Calculations on phenacite-type germanium nitride (at 5 GPa) with r2SCAN yield a static dielectric constant of 9. As measured, Ge3N4 (amorphous) has a static permittivity of 8 (film, vapor deposited, average over growth temperatures).
With r2SCAN, we obtain for MgSbO3 (space group R-3) (remark: doubtful: two programs disagree under PBEsol) a static dielectric constant of 36.
Calculations on AlPTeSe3 (space group No. 1) with r2SCAN yield a static dielectric constant of 9.
With PBEsol, we obtain for SrPH (space group No. 160) a static dielectric constant of 13.